Calculated properties

Formula, Symmetry, Method, Result
Sc₂PtSn, No. 11, r2SCAN, Vzz(Pt) 12.7 ×10²¹ V/m²; quadrupole asymmetry parameter for platinum 0.21
LaAu₂Si₂, No. 139, r2SCAN, Vzz(La) -0.21 ×10²¹ V/m²; La NQCC (absolute value) 1.06 MHz; highest La NQR frequency 0.227 MHz; Vzz(Au) -12.3 ×10²¹ V/m²; quadrupole asymmetry parameter for gold 0.00
HgZn2Se3, Cc, r2SCAN+rVV10, Vzz(Hg) 3.11 ×10²¹ V/m²; quadrupole asymmetry parameter for mercury 0.51; Hg NQCC (absolute value) 29.1 MHz; highest Hg NQR frequency 15.2 MHz
Pt₅CuSi, No. 123, r2SCAN, Vzz(Si) 0.14 ×10²¹ V/m²
AuSe₂Br, No. 8, r2SCAN+rVV10, Vzz(Au) 18.8 ×10²¹ V/m²; quadrupole asymmetry parameter for gold 0.40; Au NQCC (absolute value) 249 MHz; highest Au NQR frequency 128 MHz
Au₂GeS₃, No. 36, r2SCAN+rVV10, Vzz(Au) -43.4 ×10²¹ V/m²; quadrupole asymmetry parameter for gold 0.36; Au NQCC (absolute value) 574 MHz; highest Au NQR frequency 293 MHz
LaMgCoGe₂, No. 119, r2SCAN, Vzz(La) 3.06 ×10²¹ V/m²; quadrupole asymmetry parameter for lanthanum 0.12; La NQCC (absolute value) 15.2 MHz; highest La NQR frequency 3.26 MHz; Vzz(Mg) -0.30 ×10²¹ V/m²; quadrupole asymmetry parameter for magnesium 0.48
Ca₄CuAu, No. 15, r2SCAN, Vzz(Au) -13.9 ×10²¹ V/m²; quadrupole asymmetry parameter for gold 0.14
MoCoIr₂, No. 63, r2SCAN, Vzz(Ir) 4.91 ×10²¹ V/m²; quadrupole asymmetry parameter for iridium 0.22; Ir NQCC (absolute value) 96.9 MHz; highest Ir NQR frequency 48.8 MHz
Ir₂ZnSi, No. 123, r2SCAN, Vzz(Ir) 10.4 ×10²¹ V/m²; quadrupole asymmetry parameter for iridium 0.00; Ir NQCC (absolute value) 204 MHz; highest Ir NQR frequency 102 MHz
BaSrIrO₄, No. 107, r2SCAN, Vzz(Ir) -14.6 ×10²¹ V/m²; quadrupole asymmetry parameter for iridium 0.00; Ir NQCC (absolute value) 287 MHz; highest Ir NQR frequency 144 MHz
Y6CoPt2, P21/c, r2SCAN, Vzz(Pt) -19.5 ×10²¹ V/m²; quadrupole asymmetry parameter for platinum 0.84
Sc₅Mg₂Ir₂Pd, No. 127, r2SCAN, Vzz(Ir) -19.7 ×10²¹ V/m²; quadrupole asymmetry parameter for iridium 0.63
NbMnNiPt, Pmmm, r2SCAN, Vzz(Pt) 5.05 ×10²¹ V/m²; quadrupole asymmetry parameter for platinum 0.98
Rb₅Hg₂F₁₂, No. 12, r2SCAN, Vzz(Hg) 13.3 ×10²¹ V/m²; quadrupole asymmetry parameter for mercury 0.23; Hg NQCC (absolute value) 124 MHz; highest Hg NQR frequency 62.6 MHz
Au₂Zn₃Al, No. 63, r2SCAN, Vzz(Au) 4.62 ×10²¹ V/m²; quadrupole asymmetry parameter for gold 0.86; Au NQCC (absolute value) 61.0 MHz; highest Au NQR frequency 34.0 MHz
CoNiPt2, P4/mmm, r2SCAN, Vzz(Pt) 8.55 ×10²¹ V/m²; quadrupole asymmetry parameter for platinum 0.00
Tl₂PbHgCl₆, No. 146, r2SCAN+rVV10, Vzz(Hg) 3.75 ×10²¹ V/m²; quadrupole asymmetry parameter for mercury 0.00; Hg NQCC (absolute value) 35.1 MHz; highest Hg NQR frequency 17.6 MHz
Cs2AuTaSe4, Fddd, r2SCAN+rVV10, Vzz(Au) -13.7 ×10²¹ V/m²; quadrupole asymmetry parameter for gold 0.15
Sc2AuSi2, P4/mbm, r2SCAN, Vzz(Au) -4.08 ×10²¹ V/m²; quadrupole asymmetry parameter for gold 0.00
Ir2CuB, Cmcm, r2SCAN, Vzz(Ir) -15.2 ×10²¹ V/m²; quadrupole asymmetry parameter for iridium 0.23; Ir NQCC (absolute value) 299 MHz; highest Ir NQR frequency 151 MHz
Hf₂Pt₃Au₃, No. 155, r2SCAN, Vzz(Au) -26.2 ×10²¹ V/m²; quadrupole asymmetry parameter for gold 0.73; Au NQCC (absolute value) 346 MHz; highest Au NQR frequency 188 MHz
Fe₂Pt₂Cu₃, No. 12, r2SCAN, Vzz(Pt) -6.19 ×10²¹ V/m²; quadrupole asymmetry parameter for platinum 0.74
IrPtZn₂, No. 123, r2SCAN, Vzz(Ir) -1.98 ×10²¹ V/m²; quadrupole asymmetry parameter for iridium 0.00; Ir NQCC (absolute value) 39.0 MHz; highest Ir NQR frequency 19.5 MHz; Vzz(Pt) 7.42 ×10²¹ V/m²; quadrupole asymmetry parameter for platinum 0.00